## lanthanum silver telluride (La₄AgTe₃) [P2/c], (10-1)-oriented surface
r²SCAN+rVV10 results
surface energy: 0.7 J/m2

## Bi2Al4O9 [Pbam], (010) surface
r2SCAN meta-GGA results
surface energy: 0.9 J/m2

## (1-12)-oriented Ti₃MgLa₂Ca₂O₁₂ surface [P1]
r2SCAN meta-GGA results
surface energy: 1.3 J/m2

## W2N [P63/mmc], (10-10) surface
r2SCAN meta-GGA results
surface energy: 3.0 J/m2